Task: estimate the r2SCAN+rVV10 result for monoclinic C5H11KO8S in P21.
Answer: G-modulus 11.9 GPa, modulus of elasticity 31.0 GPa, lateral contraction ratio ν 0.30, theoretical density 2.02 g cm⁻³, bulk modulus B 25.9 GPa and Ranganathan–Ostoja-Starzewski anisotropy index 1.0

Q: What does r2SCAN give for tetragonal ZnPd6Co in P4/mmm?
A: The Bader partial charge averaged over Co sites is 0.60 e, the Bader partial charge averaged over Pd sites is -0.19 e and the Bader partial charge averaged over Zn sites is 0.56 e.

Q: What does r2SCAN give for Ta3Mn8Zn in P3m1?
A: The G-modulus is 92.2 GPa, the modulus of elasticity is 213 GPa, the lateral contraction ratio ν is 0.15, the theoretical density is 10.4 g cm⁻³, the bulk modulus B is 101 GPa and the Ranganathan–Ostoja-Starzewski anisotropy index is 0.08.

Task: estimate the r2SCAN result for tetragonal Zn3Au4Pd in I4/mmm.
Answer: Bader volume averaged over Pd sites 16.3 Å^3, Bader volume averaged over Au sites 18.9 Å^3 and Bader volume averaged over Zn sites 11.4 Å^3

Q: What does r2SCAN give for monoclinic CuPd8Cr2 in C2/m?
A: The ΔH_f is -0.1 eV/atom.

Q: What does r2SCAN+U give for Ba3FeRu2O9 in P63/mmc?
A: The d ln M/d ln V is 0.32 and the bulk modulus B is 131 GPa.

Task: estimate the r2SCAN result for monoclinic Cu2Pd in C2/m.
Answer: electronic density of states at the Fermi level N(E_F) 0.31 per eV per atom

Q: What does r2SCAN+rVV10 give for monoclinic BeCeRbSe3 in P21/m?
A: The net spin moment is 0.2 μB per atom.